DFT results

formula; symmetry; system; method; electronic density of states near the Fermi level (within about 0.2 eV) [states/eV per atom]
Co5GaAl4; No. 123; -; DFT (LDA); 0.523
Mg6InGa5(010); No. 12; 6.4 Å slab; hybrid DFT (HSE06); 0.396
ZrTiB4(11-20); No. 191; 6.2 Å slab; HSE12s; 0.293
Ir2Rh7; P-31m; (11-20) surface, 9.3 Å film; DFT (r2SCAN); 1.265